First-principles data

alpha-LiH2N (I-4); PBEsol; m_e* 0.55 mₑ
ScGeGaTe4, two-dimensional structure, on the lattice of ScGeSbTe4; PBEsol; electronic DOS in a window of about ±0.2 eV centered on the Fermi energy 0.414 states/eV per atom